{"formula": "a-Si40N40O20", "case": "point defect C(N)", "xc": "HSE06", "remark": "this method failed its lab check in oxides; a learned potential made the glass; often metastable", "standard deviation over sites of the transition level above valence band (+2/+1) [eV]": 0.53}
{"formula": "a-O63.64Zr18.18Al18.18", "case": "point defect Co(i)", "xc": "HSE06", "remark": "this method failed its lab check; a learned potential made the glass; the carrier often lies away from the defect", "standard deviation over sites of the transition level above valence band (+4/+3) [eV]": 0.39, "standard deviation over sites of the transition level above valence band (+4/+2) [eV]": 0.15}